gas-phase dissociative electron attachment e⁻ + Ti(NMe2)3(SMe) → Ti(NMe2)2(SMe) + NMe2⁻ / PBE0-D3(BJ)//ωB97X-D3(BJ) (remark: not checked against measurements) / 0 K thermochemical limit for the reaction: 2.88 eV
the gas-phase ion-pair formation e⁻ + Y(OAc)3 → Y(OAc)2⁺ + OAc⁻ + e⁻ / PBE0-D3(BJ)//ωB97X-D3(BJ) (remark: not checked against measurements) / 0 K thermochemical limit for the reaction: 8.04 eV
the gas-phase dissociative electron attachment e⁻ + Co(vtms)(CO)2(NO) → Co(vtms)(CO)2 + NO⁻, vtms: vinyltrimethylsilane / PBE0-D3(BJ)//ωB97X-D3(BJ) (remark: not checked against measurements) / 0 K thermochemical limit for the reaction: 1.12 eV
gas-phase ion-pair formation e⁻ + Si(OMe)3(dmae) → Si(OMe)3⁻ + dmae⁺ (rearranged) + e⁻, dmae: 2-dimethylaminoethoxo / B2GP-PLYP-D3(BJ)//ωB97X-D3(BJ) (remark: not checked against measurements) / 0 K thermochemical limit for the reaction: 8.66 eV
gas-phase dissociative electron attachment e⁻ + NiCl2(tmeda) → NiCl(tmeda) + Cl⁻, tmeda: tetramethylethylenediamine / PBE0-D3(BJ)//ωB97X-D3(BJ) (remark: not checked against measurements) / 0 K thermochemical limit for the reaction: 0.18 eV
gas-phase ion-pair formation e⁻ + AsMe2(NiPr2) → AsMe2⁻ + NiPr2⁺ (rearranged) + e⁻ / B2GP-PLYP-D3(BJ)//ωB97X-D3(BJ) (remark: not checked against measurements) / 0 K thermochemical limit for the reaction: 6.36 eV
the gas-phase dissociative ionization e⁻ + PMe2(OtBu) → PMe(OtBu)⁺ + CH3 + 2 e⁻ / CCSD(T)//ωB97X-D3(BJ) (remark: not checked against measurements) / 0 K thermochemical limit for the reaction: 9.81 eV
gas-phase ion-pair formation e⁻ + MoCl₅(thf) → MoCl₅⁻ + THF⁺ + e⁻, thf: tetrahydrofuran / PBE0-D3(BJ)//ωB97X-D3(BJ) (remark: not checked against measurements) / 0 K thermochemical limit for the reaction: 5.79 eV
gas-phase dissociative electron attachment e⁻ + Ge(iPr)Cl3 → Ge(iPr)Cl2⁻ + Cl / CCSD(T)//ωB97X-D3(BJ) (remark: not checked against measurements) / 0 K thermochemical limit for the reaction: 1.17 eV
the gas-phase dissociative ionization e⁻ + BMe2(dmp) → BMe2 + dmp⁺ (rearranged) + 2 e⁻, dmp: 3-dimethylaminopropyl / CCSD(T)//ωB97X-D3(BJ) (remark: not checked against measurements) / 0 K thermochemical limit for the reaction: 9.94 eV
gas-phase dissociative ionization e⁻ + SbH2(OtBu) → SbH2⁺ + OtBu + 2 e⁻ / B2GP-PLYP-D3(BJ)//ωB97X-D3(BJ) (remark: not checked against measurements) / 0 K thermochemical limit for the reaction: 11.40 eV
gas-phase dissociative electron attachment e⁻ + SnMe3(NiPr2) → SnMe2(NiPr2)⁻ + CH3 / B2GP-PLYP-D3(BJ)//ωB97X-D3(BJ) (remark: not checked against measurements) / 0 K thermochemical limit for the reaction: 1.02 eV
the gas-phase ion-pair formation e⁻ + Sb(SMe)3 → Sb(SMe)2⁺ + SMe⁻ + e⁻ / B2GP-PLYP-D3(BJ)//ωB97X-D3(BJ) (remark: not checked against measurements) / 0 K thermochemical limit for the reaction: 7.46 eV
gas-phase dissociative ionization e⁻ + SeMe(tBu) → Se(tBu) + CH3⁺ + 2 e⁻ / ωB97M-V//ωB97X-D3(BJ) (remark: not checked against measurements) / 0 K thermochemical limit for the reaction: 12.37 eV
gas-phase ion-pair formation e⁻ + SbMe2(OiPr) → SbMe(OiPr)⁺ + CH3⁻ + e⁻ / r2SCAN-D4//ωB97X-D3(BJ) (remark: not checked against measurements) / 0 K thermochemical limit for the reaction: 9.45 eV
the gas-phase dissociative ionization e⁻ + SeCl(NiPr2) → SeCl⁺ + NiPr2 + 2 e⁻ / r2SCAN-D4//ωB97X-D3(BJ) (remark: not checked against measurements) / 0 K thermochemical limit for the reaction: 11.42 eV